Computed values

NaSmTe2 (R-3m, no. 166) by PBEsol+SOC => magnetization M 1.27 μB per atom
Ti2MnSe3S3 (Cm, no. 8) by GGA-PBEsol => magnetization M 0.32 μB per atom
SnVPtS6 (Cm, no. 8) by rev-vdW-DF2 => magnetization M 0.11 μB per atom
MgRuO4, thin (001)-oriented layer, approximately 8 Å in thickness, {101}-oriented in the parent tetragonal frame, selenium in place of the outermost oxygen by DFT-LDA (remark: doubtful: the cells may be in different spin or electronic states, so their differences needn't come from the stated change) => magnetization M 0.16 μB per atom